DFT results

Compound, Functional, Length of the breaking Al-Cl bond in the transition state [Å], TS imaginary mode frequency with a frozen slab (absolute value) [1/cm], net Bader charge of the adsorbate at the transition state [e], E_ZPE(TS) − E_ZPE(IS) [eV]
Al(CH3)3Cl(a) → Al(CH3)3(a) + Cl(a) on the Al-terminated (001) face of θ-CuAl2, rev-vdW-DF2, 2.75, 105, -1.57, 0.00